Calculated properties

Compound, Method, Energy lowering from the most stable collinear to a spiral spin structure [meV per magnetic atom], Spin-spiral twist rate q [° per nm], Departure from collinearity between the closest mutually rotated neighbouring moments in the spiral [deg], Fraction of the spin-twist energy cost canceled by competing exchange interactions [%]
olivine iron germanium sulfide, r2SCAN, 0.0, 0, 0.00, 45